First-principles data

Q: What does PBEsol give for Sn5C3 (space group P-43m)?
A: The formation energy is 0.9 eV/atom.

Task: estimate the HSE06@PBE result for cadmium dolomite (CdMgC2O6).
Answer: computed smallest direct gap 6.119 eV

Q: What does PBEsol give for Ni2AuAg (space group Pmm2) (-2% uniaxial strain along [100])?
A: The magnetic moment is 0.1 μB/atom.

Q: What does r2SCAN give for WTiGe (space group P-62m) (+1% biaxial strain in the (11-20) plane)?
A: The density of states within about 0.2 eV of the Fermi level is 0.782 states/eV per atom, the energy relative to the unstrained cell is 2.108 meV/atom and the mean in-plane stress, positive in tension is 2.047 GPa.